Computed values

an isolated Mo adatom on Cu(100) whose top layer contains Al at a fraction of 1/4 was studied in transition-state theory on PBEsol with r2SCAN+rVV10's prefactor (remark: not checked against measurements; the added element's arrangement is assumed; the prefactor is assumed, and may be tenfold off), where its atomic exchange rate per path, adatom with surface atom, at 25 °C equals 1.1e+06 s⁻¹, its atomic exchange rate per path, adatom with surface atom, at 100 °C equals 2.1e+07 s⁻¹, its atomic exchange rate per path, adatom with surface atom, at 250 °C equals 6.1e+08 s⁻¹ and its atomic exchange rate per path, adatom with surface atom, at 400 °C equals 4e+09 s⁻¹.